BaCrAsO6 (space group #149), at 300 K; r2SCAN+U; frequency below which phonons contribute 50% of κ_L in 100 nm grains: 71 cm-1; frequency below which phonons contribute 90% of κ_L in 100 nm grains: 227 cm-1
geikielite (MgTiO3) (space group #148), electrons; PBEsol on HSE06 bands (remark: At their thermal speed the carriers would travel less than 0.5 nm between collisions, so transport in bands, which the calculation assumes, doesn't hold); m*_DOS (all valleys, 300 K): 17 m₀; effective density of states (300 K): 180 ×10¹⁹ per cm³; modelled thermoelectric power at 1 × 10¹⁸ carriers/cm³ and 300 K: -780 μV K⁻¹; PF_max (model, 300 K): 9.9 μW/(cm K²); high-frequency dielectric constant ε_∞: 4.10; total dielectric constant (electronic + ionic): 18.6
gamma0-Li2MgSiO4, electrons; HSE06+SOC; (S²σ/τ)_max at T = 300 K: 3.0 ×10¹⁰ W/(m K² s); (S²σ/τ)_max at T = 600 K: 8.2 ×10¹⁰ W/(m K² s); (S²σ/τ)_max at T = 900 K: 15 ×10¹⁰ W/(m K² s)
ordered LaGa0.5Al0.5O3 (space group #12), at 300 K; r²SCAN; a-axis lattice thermal conductivity of a single 100 nm grain: 3.7 W m⁻¹ K⁻¹; lattice thermal conductivity along the b axis within a single 100 nm grain: 4.6 W m⁻¹ K⁻¹; κ_L along c in a single 100 nm grain: 4.4 W m⁻¹ K⁻¹